Simulation summary

Q: What does rVV10 give for a RbIn4I5(110) slab (I4/m, #87) (thickness t = 7.7 Å)?
A: The IP is 5.32 eV.